Q: What does r²SCAN give for interstitial chlorine in Ba2Hf3O8 (space group No. 12)?
A: The binding energy of one added Cl atom is -1.24 eV, the volume that one added Cl atom takes up is 14.6 Å³ and the change of the cell's net moment with one Cl atom added is 1 μB.